Simulation summary

At the BLYP+D3(BJ) level, SeO₂Cl₂ [Fdd2, orthorhombic] (pressurized to 8 GPa) (remark: doubtful: it relaxed to a cell whose proportions differ from the given one's by over 8%) shows a CBM effective mass of 0.45 m_0. At the vdW-DF2 level, ordered Ba₀.₂₅Ca₀.₇₅MgBiH [I4mm, tetragonal] shows a CBM effective mass of 0.33 m_0. According to SOGGA11, WO₃ [P4̄2₁m, tetragonal] (-1.6% [001] uniaxial strain) (remark: doubtful) has a CBM effective mass of 0.32 m_0. Experimentally, unstrained WO3 (P21/c) has an electron mass of 0.9 m_e (298 K, approximate value). According to r2SCAN+SOC, Be2Sn2P3Sb [C2] has a CBM effective mass of 0.34 m_0. According to DFT-LDA, C₂₂H₁₀Cl₄N₂ [P1̄, triclinic] has a CBM effective mass of 2.69 m_0. At the AM05 level, KCO₂H [Cmcm, orthorhombic] shows a CBM effective mass of 2.17 m_0. According to r2SCAN+D3(BJ), C2H5O3Re [P21/c] (at 1.5 GPa) (remark: doubtful) has a CBM effective mass of 4.09 m_0. At the r2SCAN+D3(BJ) level, BeCu₂SiS₄ [Ama2, orthorhombic] shows a CBM effective mass of 0.51 m_0. At the PBEsol+D3(BJ) level, COSe [R3m, rhombohedral] (remark: doubtful) shows a CBM effective mass of 2.30 m_0. According to DFT (PBEsol), SnSe [I4/m, tetragonal] (-0.8% biaxial strain parallel to (001)) has a CBM effective mass of 0.41 m_0. At the DFT (PBEsol) level, Cs2HgSe2 [C2/m] (+2.4% biaxial strain in the (001) plane, other dimensions held) shows a CBM effective mass of 0.37 m_0. At the r2SCAN+D3(BJ) level, C₁₀H₁₁NTe [P1̄, triclinic] (pressurized to 4 GPa) (remark: doubtful) shows a CBM effective mass of 2.33 m_0. At the DFT (PBEsol) level, Ba4Ga6O12S [I-43m] shows a CBM effective mass of 0.41 m_0. At the DFT-LDA level, Cd₃Mg₃S₂Te₄ [Pm, monoclinic] shows a CBM effective mass of 0.14 m_0. At the r2SCAN meta-GGA level, Sr₃Sc₃Ge₂NbO₁₄ [P321, trigonal] (remark: doubtful) shows a CBM effective mass of 7.86 m_0. According to r2SCAN meta-GGA, Al₃AuO₆ [P1̄, triclinic] (pressurized to 2 GPa) has a CBM effective mass of 2.39 m_0.